Calculated properties

[DD-r²SCAN] wurtzite ZnO [P63mc], vacancy–Ga defect pair (VZn–GaZn), spin-polarized, total moment 1 μB at charge state 0 and 0 μB at charge state -1 (remark: such values missed their lab check): FWHM at 0 K of the luminescence from electron capture by a centre of charge 0 = 0.47 eV
[HSE06] diamond-cubic Ge [Fd-3m], C on Ge's site next to N on Ge's site, net spin 0 μB at charge -1 and 1 μB at charge -2, in a metastable form at charge -1 (remark: it has rearranged away from the named sites; one charge is never the lowest (negative U); depends on the cell's size; such values missed their lab check): FWHM at 0 K of the luminescence from electron capture by a centre of charge -1 = 0.08 eV, emission linewidth at 0 K for hole capture by the -2 charge state = 0.05 eV
[HISS] α-GaN, Mn–F defect pair (MnGa–FN), spin-polarized, total moment 4 μB at charge state +2 and 5 μB at charge state +1 (remark: such values missed their lab check): FWHM at 0 K of the luminescence from electron capture by a centre of charge +2 = 0.53 eV
[HSE06] HfZrO4 [Pc], Ag on Hf's site, net spin 0 μB at charge -1 and 1 μB at charge -2 (remark: such values missed their lab check): FWHM at 0 K of the luminescence from electron capture by a centre of charge -1 = 0.60 eV
[HSE06] 4H-SiC [P63mc], C–Mg defect pair (C_i–Mg_Si), Si site with quasi-cubic stacking, spin magnetic moments of 0 μB in the +2 charge state and 1 μB in the +1 charge state, with the +2 state in a metastable atomic configuration (remark: it has rearranged away from the named sites; the same atoms are lower as another defect; such values missed their lab check): FWHM at 0 K of the luminescence from electron capture by a centre of charge +2 = 0.44 eV
[HSE06] monoclinic HfO2 [P21/c], Al on Hf's site next to a vacancy of O, on the O site with 4 Hf neighbours at a mean 2.20 Å, net spin 0 μB at charge -1 and 1 μB at charge -2 (remark: the pair isn't bound at some charges; the host also self-traps holes; such values missed their lab check): emission linewidth at 0 K for hole capture by the -2 charge state = 0.49 eV
[HSE06] tetragonal HfSiO4 [I41/amd], Si antisite on the Hf site (SiHf), spin-polarized, total moment 2 μB at charge state +2 and 1 μB at charge state +1 (remark: the same atoms are lower as another defect; such values missed their lab check): FWHM at 0 K of the luminescence from electron capture by a centre of charge +2 = 0.50 eV
[HISS] monoclinic ZrO2 [P21/c], Cl atom occupying an O lattice site (ClO), O sublattice position coordinated by 3 Zr atoms, mean separation 2.09 Å, total spin magnetization 0 μB (charge state +1), 1 μB (charge state 0) (remark: the host also self-traps holes; such values missed their lab check): emission linewidth at 0 K for hole capture by the 0 charge state = 0.56 eV
[HISS] CuAu-I ordered GaInAs2 [P-4m2], Ru atom occupying a Ga lattice site (RuGa), spin-polarized, total moment 0 μB at charge state +1 and 1 μB at charge state 0 (remark: such values missed their lab check): FWHM at 0 K of the luminescence from electron capture by a centre of charge +1 = 0.13 eV, emission linewidth at 0 K for hole capture by the 0 charge state = 0.14 eV
[r2SCAN] wurtzite AlN [P63mc], B on Al's site next to interstitial H, net spin 0 μB at charge +1 and 1 μB at charge 0 (remark: one charge is never the lowest (negative U); such values missed their lab check): emission linewidth at 0 K for hole capture by the 0 charge state = 0.79 eV
[HISS] beta-Ga2O3, vacancy–Ca defect pair (VGa–CaGa), 4-fold O-coordinated Ga site (mean distance 1.84 Å) and 6-fold O-coordinated Ga site (mean distance 2.00 Å), total magnetic moment 2 μB for q = 0 and 1 μB for q = -1 (remark: the same atoms are lower as another defect; the host also self-traps holes; such values missed their lab check): emission linewidth at 0 K for hole capture by the -1 charge state = 0.56 eV
[HISS] α-quartz SiO2 [P3221], P–B defect pair (PSi–BSi), net spin moment: 1 μB for charge +1, 0 μB for charge 0, metastable defect configuration for charge 0 (remark: such values missed their lab check): FWHM at 0 K of the luminescence from electron capture by a centre of charge +1 = 0.84 eV
[HSE06] corundum (Al2O3), C atom occupying an O lattice site (CO), spin-polarized, total moment 1 μB at charge state +3 and 0 μB at charge state +2 (remark: it has rearranged away from the named sites; such values missed their lab check): FWHM at 0 K of the luminescence from electron capture by a centre of charge +3 = 0.85 eV
[r2SCAN] zincblende GaAs [F-43m], interstitial C atom (C_i), net spin moment: 1 μB for charge +1, 2 μB for charge 0, metastable defect configuration for charge +1 (remark: the spin is unsure; such values missed their lab check): FWHM at 0 K of the luminescence from electron capture by a centre of charge +1 = 0.13 eV
[DD-r²SCAN] Si2N2O [Cmc21], F on O's site, net spin 1 μB at charge 0 and 0 μB at charge -1, in a metastable form at charge -1 (remark: one charge is never the lowest (negative U); such values missed their lab check): FWHM at 0 K of the luminescence from electron capture by a centre of charge 0 = 0.66 eV, emission linewidth at 0 K for hole capture by the -1 charge state = 0.66 eV
[HISS] diamond (C), interstitial N atom (N_i), spin-polarized, total moment 0 μB at charge state +1 and 1 μB at charge state 0 (remark: such values missed their lab check): FWHM at 0 K of the luminescence from electron capture by a centre of charge +1 = 0.26 eV, emission linewidth at 0 K for hole capture by the 0 charge state = 0.23 eV